Simulation summary

rhombohedral ordered Sn0.2Ge0.8Se0.8Te0.2 in #160, -0.75% biaxial strain in the (0001) plane by r2SCAN meta-GGA => E_strain 0.681 meV/atom, mean in-plane stress σ_∥ (positive = tensile) -0.565 GPa
monoclinic Au2S2Se2SiZn in #5, on the lattice of Ag2ZnSiSe2S2 by r2SCAN meta-GGA => long-wavelength refractive index n_∞ averaged over polarisation directions 2.782